transition-state theory on RPBE//r²SCAN+rVV10 gives the ligand transfer F* + SnCl4 → Cl* + SnFCl3, which hands Cl to a top Si atom (originally bonded to 3 O and 1 F) on amorphous SiO2 with 4.1 F per nm² (1.45 nm² cell) (remark: r2SCAN+rVV10 missed its lab check on barriers; one patch of a glass that a learned potential made; the surface is metastable, as it has a lower form) a log10(rate/s⁻¹) per free site, from the gas at 1 Torr and 150 °C of -25.1, a log10(rate/s⁻¹) per free site, from the gas at 1 Torr and 250 °C of -20.2 and a log10(rate/s⁻¹) per free site, from the gas at 1 Torr and 350 °C of -16.9.